Calculated properties

NaLi3S4 (C222); BLYP; electron effective mass m*: 0.74 m0
orthorhombic ordered Mg₀.₂Hg₀.₈Se₀.₂Te₀.₈ (Imm2); MGGAC; electron effective mass m*: 0.08 m0
tetragonal rubidium strontium antimonide (RbSrSb) (P4/nmm); TASK; electron effective mass m*: 0.77 m0
monoclinic Li₂MgSSe₃Zr (Pm); PBEsol; electron effective mass m*: 0.31 m0
monoclinic strontium lutetium fluoride (SrLu₂F₈) (C2/m); r2SCAN; electron effective mass m*: 0.63 m0
monoclinic lithium chromium bromide (LiCrBr₄) (P2/m), isolated sheet, 3 monolayers; vdW-DF-C09; electron effective mass m*: 0.96 m0
monoclinic ordered Zn₀.₆Cd₀.₂Hg₀.₂Se₀.₂Te₀.₈ (Pm); r2SCAN; electron effective mass m*: 0.07 m0
Cs2GeBrCl4I (I4mm); AM05; electron effective mass m*: 0.52 m0